| compound | theory | remark | result |
|---|---|---|---|
| SiO* dissociation to O* and Si* on the Mo(321) surface | harmonic transition-state theory on r²SCAN+rVV10//rev-vdW-DF2 | the same calculation in rev-vdW-DF2 missed its lab check on barriers; the barrier may be too low, as DFT didn't follow the whole path | base-10 logarithm of the forward reaction rate constant in s⁻¹ at 200 °C 7.6; base-10 logarithm of the forward reaction rate constant in s⁻¹ at 300 °C 8.6; base-10 logarithm of the forward reaction rate constant in s⁻¹ at 400 °C 9.2; base-10 logarithm of the per-site reverse rate constant in s⁻¹ at 300 °C and unit coverages 4.2; log10 of the reactive sticking coefficient at 300 °C 0.0 |
| SiH* dissociation to H* and Si* on the Rh(211) surface | harmonic transition-state theory on RPBE//rev-vdW-DF2 | - | base-10 logarithm of the forward reaction rate constant in s⁻¹ at 200 °C 13.0; base-10 logarithm of the forward reaction rate constant in s⁻¹ at 300 °C 13.1; base-10 logarithm of the forward reaction rate constant in s⁻¹ at 400 °C 13.1; base-10 logarithm of the per-site reverse rate constant in s⁻¹ at 300 °C and unit coverages 10.1 |
| the reaction cyclo[C(C)CCC(C)CHCH]* → CCCHCHC(C)CC* on Ru(10-15) | harmonic transition-state theory on RPBE//rev-vdW-DF2 | - | base-10 logarithm of the forward reaction rate constant in s⁻¹ at 200 °C 2.7; base-10 logarithm of the forward reaction rate constant in s⁻¹ at 300 °C 4.7; base-10 logarithm of the forward reaction rate constant in s⁻¹ at 400 °C 6.0; base-10 logarithm of the reverse reaction rate constant in s⁻¹ at 300 °C -1.3 |
| step in which adsorbed CH₂ and adsorbed O react to give adsorbed CH and adsorbed OH on Ir(111) | harmonic transition-state theory on rev-vdW-DF2 | this method missed its lab check on barriers | lg(kf/s⁻¹) at 200 °C, site-normalised, unit coverages 0.7; lg(kf/s⁻¹) at 300 °C, site-normalised, unit coverages 2.9; lg(kf/s⁻¹) at 400 °C, site-normalised, unit coverages 4.5; base-10 logarithm of the per-site reverse rate constant in s⁻¹ at 300 °C and unit coverages -1.2 |
| reaction MoOCl4* + SiH3* → MoOCl3* + SiH3Cl* on Si-terminated hexagonal MoSi2(10-11) | harmonic transition-state theory on optB88-vdW//rev-vdW-DF2 | the same calculation in rev-vdW-DF2 missed its lab check on barriers; close to its periodic image, so may depend on the cell's size; only an estimate, as no saddle converged; further bonds break past the saddle | lg(kf/s⁻¹) at 200 °C, site-normalised, unit coverages -6.5; lg(kf/s⁻¹) at 300 °C, site-normalised, unit coverages -3.1; lg(kf/s⁻¹) at 400 °C, site-normalised, unit coverages -0.8; base-10 logarithm of the per-site reverse rate constant in s⁻¹ at 300 °C and unit coverages -4.9 |
| step in which adsorbed CHCHCHCHCH and adsorbed O react to give adsorbed CHCHCHCCH and adsorbed OH on Cu(111) | harmonic transition-state theory on optB88-vdW//rev-vdW-DF2 | the same calculation in rev-vdW-DF2 missed its lab check on barriers | lg(kf/s⁻¹) at 200 °C, site-normalised, unit coverages 1.7; lg(kf/s⁻¹) at 300 °C, site-normalised, unit coverages 3.8; lg(kf/s⁻¹) at 400 °C, site-normalised, unit coverages 5.2; base-10 logarithm of the per-site reverse rate constant in s⁻¹ at 300 °C and unit coverages 1.4 |
| CH₃N(CH₂)CCH₂(ads) → CH₂CN(CH₂)CH₂(ads) + H(ads) on Si-terminated NiSi₂(111) | harmonic transition-state theory on rev-vdW-DF2 | this method missed its lab check on barriers; the barrier may be too low, as DFT didn't follow the whole path | base-10 logarithm of the forward reaction rate constant in s⁻¹ at 200 °C 4.1; base-10 logarithm of the forward reaction rate constant in s⁻¹ at 300 °C 5.6; base-10 logarithm of the forward reaction rate constant in s⁻¹ at 400 °C 6.6; base-10 logarithm of the per-site reverse rate constant in s⁻¹ at 300 °C and unit coverages 6.1 |